We ran DFT-LDA on Lu₄AsTe₃ (space group Cmmm) (external pressure of 1.5 GPa) and found that its calculated energy band gap is 0.0 eV.
When AlAsS₂ (space group P2/c) (external pressure of 3 GPa) is calculated with DFT-LDA, the calculated energy band gap is 0.0 eV.
When 1T-ZrTe₂ (space group P-3m1) is calculated with DFT-LDA, the calculated energy band gap is 0.0 eV.
When L12 PtCo₃ (-0.8% isotropic strain within the (110) plane) is calculated with TM, the calculated energy band gap is 0.0 eV.
We ran r²SCAN on CoAu₂In (space group Pmmm) (remark: doubtful: it relaxed to a cell whose proportions differ from the given one's by over 8%) and found that its calculated energy band gap is 0.0 eV.
We ran DD-r2SCANH on SrZnSi₂O₆ (space group R-3) (lattice parameters set to SrZnC₂O₆ values) and found that its calculated energy band gap is 7.9 eV.
We ran SOGGA on Nb2Au4Cd3 (space group P-3m1) (on the lattice of Zr2Au4Cd3) and found that its calculated energy band gap is 0.0 eV.
We ran OFR2 on CaInSi (space group P6₃/mmc) (external pressure of 2 GPa) and found that its calculated energy band gap is 0.0 eV.
We ran HSE on YAlCO (space group R-3m) (-2.4% [11-20] uniaxial strain) and found that its calculated energy band gap is 1.1 eV.
When Ba2MgSeO6 (space group Fm-3m) is calculated with GGA-PBEsol, the calculated energy band gap is 0.8 eV.
When Ba₃SrPb₂O₆ (space group P-3m1) is calculated with HSE, the calculated energy band gap is 3.3 eV.
When W₅MoN₆ (space group P3m1) is calculated with TASK, the calculated energy band gap is 0.0 eV.